First-principles data

formula & space group & method & result \\
\hline
ruthenium niobium oxide RuNbO$_{4}$ & #109 & DFT-r2SCAN & plasma frequency 0.94 eV; rms Fermi velocity 1.83 ×10⁵ m/s; resistivity times mean free path 115 ×10⁻¹⁶ Ω m²; lowest plasma frequency 0.48 eV; highest plasma frequency 1.10 eV; resistivity times mean free path along best axis 87.7 ×10⁻¹⁶ Ω m² \\
potassium yttrium zinc chloride KYZnCl$_{6}$ & #163 & r²SCAN+rVV10 & band centre from the valence band top (filled shells, Cl 3p) -1.09 eV \\
zirconium bismuth arsenide Zr$_{2}$BiAs & #160 & DFT-r2SCAN & states at the Fermi level per eV per atom of its element (Zr 4d) 0.16; states at the Fermi level per eV per atom of its element (Bi 6s) 0.001; states at the Fermi level per eV per atom of its element (Bi 6p) 0.016; states at the Fermi level per eV per atom of its element (As 4s) 0.00; states at the Fermi level per eV per atom of its element (As 4p) 0.006 \\
titanium iron antimonide Ti$_{2}$Fe$_{3}$Sb$_{2}$ & #160 & DFT-r2SCAN & electrons per atom (filled shells, Ti 3d) 3.0; band centre from the Fermi level (filled shells, Ti 3d) -1.96 eV; electrons per atom (filled shells, Fe 3d) 7.1; band centre from the Fermi level (filled shells, Fe 3d) -1.81 eV; electrons per atom (filled shells, Sb 5s) 1.5; band centre from the Fermi level (filled shells, Sb 5s) -10.84 eV \\
sodium strontium gallium arsenide Na$_{3}$Sr$_{3}$GaAs$_{4}$ & #186 & r²SCAN+rVV10 & band centre from the valence band top (filled shells, As 4p) -1.50 eV \\
MgZr2 & I4/mmm & DFT-r2SCAN & formation energy 0.0 eV per atom \\
thallium niobium vanadium oxide TlNbV$_{2}$O$_{8}$ & #62 & DFT-r2SCAN & shear modulus 16.6 GPa; Young's modulus 41.6 GPa; Poisson ratio 0.25; density 4.64 g/cm³; hydrostatic bulk modulus 22.7 GPa; universal anisotropy index 2.8 \\
Ta$_{6}$PdAu intermetallic & #200 & DFT-r2SCAN & interband ε2 (3 eV) 17; interband ε2 (5 eV) 9.8 \\